DFT results

Zn3AgCu2 [P4/mmm] by PET-OMAD-S (machine-learned potential) (remark: without LO-TO splitting) -> ω_max(Γ) 205 cm⁻¹
TiCo2Al2 [I4/mmm], under 2 GPa by HSE06 hybrid DFT (remark: doubtful: it relaxed to a cell whose proportions differ from the given one's by over 8%; without LO-TO splitting) -> ω_max(Γ) 317 cm⁻¹
Pd3RuSi8 [Pm-3m] by HSE06 hybrid DFT (remark: without LO-TO splitting) -> ω_max(Γ) 389 cm⁻¹
HgP2 [P-3m1] by rVV10 (remark: without LO-TO splitting) -> ω_max(Γ) 511 cm⁻¹
In4Se3S [R3m], uniaxial [11-20] strain of -0.5% by MACE-MPA-0+D3(BJ) (machine-learned potential) (remark: without LO-TO splitting) -> ω_max(Γ) 268 cm⁻¹
RuNi3Al4 [P4/mmm] by HISS (remark: without LO-TO splitting) -> ω_max(Γ) 440 cm⁻¹
Pd2AuAl [P4/mmm] by PET-OMat-S (machine-learned potential) (remark: without LO-TO splitting) -> ω_max(Γ) 304 cm⁻¹
dinickel germanide [P6_3/mmc], under biaxial strain of +2% in the (0001) plane by r2SCAN meta-GGA (remark: without LO-TO splitting) -> ω_max(Γ) 271 cm⁻¹
Au2InAlTe4 [I-4] by DFT (PBEsol) (remark: without LO-TO splitting) -> ω_max(Γ) 288 cm⁻¹
Zr2AgIn [Pmmm] by DFT (PBEsol) (remark: without LO-TO splitting) -> ω_max(Γ) 212 cm⁻¹
ZrAg2 [I4/mmm] by DFT (PBEsol) (remark: without LO-TO splitting) -> ω_max(Γ) 193 cm⁻¹
CsAgMgTe2 [I-4m2], +3% uniaxial strain along [100] by r2SCAN meta-GGA (remark: without LO-TO splitting) -> ω_max(Γ) 243 cm⁻¹
KSrZr2O6 [P4/mmm] by HSE06 hybrid DFT (remark: without LO-TO splitting) -> ω_max(Γ) 760 cm⁻¹
NbCr2 [Fd-3m], lattice fixed to that of VCr2 by DFT (PBEsol) (remark: without LO-TO splitting) -> ω_max(Γ) 500 cm⁻¹
GaAl2N3 [P4/nmm], under biaxial strain of +1.2% in the (110) plane by r2SCAN meta-GGA (remark: without LO-TO splitting) -> ω_max(Γ) 807 cm⁻¹
FeNbF6 [Fm-3m], -0.5% biaxial strain in the (001) plane by DFT (PBEsol) (remark: without LO-TO splitting) -> ω_max(Γ) 564 cm⁻¹
NaSnP [P6_3mc] by rev-vdW-DF2 (remark: without LO-TO splitting) -> ω_max(Γ) 310 cm⁻¹
Ca2AgO6I [R3], uniaxial [1-100] strain of +1.5% by r2SCAN meta-GGA (remark: without LO-TO splitting) -> ω_max(Γ) 667 cm⁻¹
KLi4CuO2Se [P4/mmm] by MACE-MPA-0 (machine-learned potential) (remark: without LO-TO splitting) -> ω_max(Γ) 669 cm⁻¹
MnV4W [F-43m] by r2SCAN meta-GGA (remark: without LO-TO splitting) -> ω_max(Γ) 427 cm⁻¹
PbZn4Te5 [Imm2] by r2SCAN meta-GGA (remark: without LO-TO splitting) -> ω_max(Γ) 184 cm⁻¹
PdV [Pm-3m] by PET-OMat-S (machine-learned potential) (remark: without LO-TO splitting) -> ω_max(Γ) 148 cm⁻¹
Zr2TaAuN [P4/mmm] by MACE-MPA-0 (machine-learned potential) (remark: without LO-TO splitting) -> ω_max(Γ) 368 cm⁻¹
Ba2HfSe4 [I4/mmm], under biaxial strain of +0.5% in the (001) plane by r2SCAN meta-GGA (remark: without LO-TO splitting) -> ω_max(Γ) 224 cm⁻¹